With optB88-vdW//rev-vdW-DF2, we obtain for Fe3C-type Pd$_{3}$Si (remark: not checked against measurements; counts from a falsely ferromagnetic state of an element) a Gibbs energy of formation, harmonic approximation, 200 °C of -0.553 eV per atom, a Gibbs energy of formation, harmonic approximation, 300 °C of -0.554 eV per atom and a Gibbs energy of formation, harmonic approximation, 400 °C of -0.556 eV per atom.
Calculations on MnP-type PdSi (Pnma) with optB88-vdW//rev-vdW-DF2 (remark: not checked against measurements; counts from a falsely ferromagnetic state of an element) yield a Gibbs energy of formation, harmonic approximation, 200 °C of -0.460 eV per atom, a Gibbs energy of formation, harmonic approximation, 300 °C of -0.462 eV per atom and a Gibbs energy of formation, harmonic approximation, 400 °C of -0.464 eV per atom.
With rev-vdW-DF2, we obtain for B3 V2 (No. 63) (remark: not checked against measurements) a Gibbs energy of formation, harmonic approximation, 200 °C of -0.786 eV per atom, a Gibbs energy of formation, harmonic approximation, 300 °C of -0.781 eV per atom and a Gibbs energy of formation, harmonic approximation, 400 °C of -0.776 eV per atom.
Calculations on ZrSi2 (Cmcm) with RPBE//rev-vdW-DF2 (remark: not checked against measurements) yield a Gibbs energy of formation, harmonic approximation, 200 °C of -0.621 eV per atom, a Gibbs energy of formation, harmonic approximation, 300 °C of -0.618 eV per atom and a Gibbs energy of formation, harmonic approximation, 400 °C of -0.616 eV per atom.
With rev-vdW-DF2, we obtain for gamma-TiH (No. 131) (remark: not checked against measurements) a harmonic ΔG of formation from Ti(s) + H$_{2}$(g) at 200 °C and 1 bar H$_{2}$ of -0.189 eV per atom, a harmonic ΔG of formation from Ti(s) + H$_{2}$(g) at 300 °C and 1 bar H$_{2}$ of -0.152 eV per atom and a harmonic ΔG of formation from Ti(s) + H$_{2}$(g) at 400 °C and 1 bar H$_{2}$ of -0.115 eV per atom.
With RPBE//rev-vdW-DF2, we obtain for Cl4 Hf1 (No. 13) (remark: not checked against measurements; has imaginary modes) a harmonic ΔG of formation from Hf(s) + Cl$_{2}$(g) at 200 °C and 1 bar Cl$_{2}$ of -1.457 eV per atom, a harmonic ΔG of formation from Hf(s) + Cl$_{2}$(g) at 300 °C and 1 bar Cl$_{2}$ of -1.397 eV per atom and a harmonic ΔG of formation from Hf(s) + Cl$_{2}$(g) at 400 °C and 1 bar Cl$_{2}$ of -1.338 eV per atom.